First-principles data

Task: estimate the optB88-vdW//rev-vdW-DF2 result for hydrogen adatom on fluorine-precovered ruthenium (0001) (9.8 × 10¹⁴ F atoms/cm²) (1.02 nm² surface supercell) (remark: the same calculation in rev-vdW-DF2 missed its lab check on clean surfaces).
Answer: formation energy (against H2(g)) -0.36 eV and change in adsorption energy from the clean surface (positive if weaker) 0.20 eV

Task: estimate the optB88-vdW//rev-vdW-DF2 result for CH3(ads) on NiAl(110) (Al/Ni-terminated, precovered with Cp at 2.4 × 10¹⁴ cm⁻²) (1.64 nm² surface supercell) (remark: the same calculation in rev-vdW-DF2 missed its lab check on clean surfaces; the search may have missed a lower arrangement of the layer).
Answer: adsorption energy (negative if bound) -1.54 eV